{"formula": "cubic RbPbI3", "sg": "Pm-3m, cubic", "xc": "r²SCAN", "mean electron effective mass [m_e]": 0.18}